- BaYZn2Ge2 in No. 164, spin-orbit: if heavy: isotropic Eliashberg theory in r²SCAN Tc from the isotropic Eliashberg equations using r2SCAN with any SOC correction applied 2.0 K